Simulation summary

Q: What does PBEsol give for a sheet of HfSe3?
A: The formation energy is -1.02 eV per atom.

Q: What does MACE-MPA-0 (machine-learned potential) give for HfZr3 [P63/mmc]?
A: The formation energy is 0.00 eV per atom.